First-principles data

Q: What does r2SCAN meta-GGA give for the Zr(Hf)–Cuᵢ complex in m-hafnium(IV) oxide (q = -1)?
A: The q_Bader(O) for one atom 1.7 Å from the defect center is -1.27 e, the q_Bader(O) for one atom 2.1 Å from the defect center is -1.29 e, the average Bader charge of 2 O atoms 2.3 Å from the defect center is -1.36 e, the q_Bader(Hf) for one atom 2.6 Å from the defect center is 2.47 e, the q_Bader(Hf) for one atom 2.8 Å from the defect center is 2.57 e and the q_Bader(O) for one atom 2.8 Å from the defect center is -1.29 e.

Task: estimate the r2SCAN on r2SCAN+rVV10 geometries result for an O atom (in CH3O3Zn; bonded to 2 O) of the adsorbed product of the step O-ZnMe* + O3 → O-Zn(OOOMe)* (earlier: ZnMe2 binds at O-H and loses Me as CH4) on α-cristobalite SiO2(101) with 4.9 single silanols per nm² (coverage 0.61 per nm²) (remark: the product may have lower forms).
Answer: O Bader charge (ground state) -0.07 e

Q: What does r2SCAN on r2SCAN+rVV10 geometries give for an O atom (in ClMoO2; bonded to Mo) of reacted MoO2Cl2 (split into ClMoO2 (on O and Zn) and Cl (on Zn)) on bare (10-10) facet of hexagonal wurtzite ZnO (adsorbate coverage of 0.75 per nm²) (remark: other products may be lower)?
A: The O Bader charge (ground state) is -0.74 e, the O Bader charge (core-hole state, incl. hole charge) is -0.49 e and the adsorbate Bader electron gain in the core-hole state (overstates charge transfer) is 0.50.

Task: estimate the r2SCAN meta-GGA result for Hf on Al's site next to Y on Al's site in α-Al2O3 (space group R-3c) (charge -1).
Answer: q_Bader(O) for one atom 3.6 Å from the defect center -1.59 e, q_Bader(O) for one atom 3.8 Å from the defect center -1.64 e and q_Bader(O) for one atom 4.8 Å from the defect center -1.66 e

Q: What does r2SCAN meta-GGA give for the C(O)–Y(Zr) complex in baddeleyite (zirconium(IV) oxide) (charge state +3, at the O site coordinated by 3 Zr at 2.05–2.16 Å)?
A: The q_Bader(O) for one atom 1.5 Å from the defect center is -1.32 e, the q_Bader(O) for one atom 2.0 Å from the defect center is -1.38 e, the q_Bader(O) for one atom 2.4 Å from the defect center is -1.33 e, the q_Bader(Zr) for one atom 2.5 Å from the defect center is 2.61 e, the q_Bader(O) for one atom 2.9 Å from the defect center is -1.31 e and the q_Bader(Zr) for one atom 3.0 Å from the defect center is 2.60 e.